Crystal	Space group	Theory	Result
Ba2Ca2BiSbS	I4mm	r2SCAN+rVV10 and r2SCAN	electron polaron coupling constant α 1.05; electron polaron binding energy 18 meV; polaronic electron mass 0.29 m₀; mean longitudinal optical phonon energy 17 meV
Sr3BiN	P63/mmc	r2SCAN+rVV10 and r2SCAN	electron polaron coupling constant α 0.541; electron polaron binding energy 13 meV; polaronic electron mass 0.11 m₀; hole Fröhlich coupling constant 0.767; stabilisation energy of the hole polaron 18 meV; effective mass of the hole polaron 0.21 m₀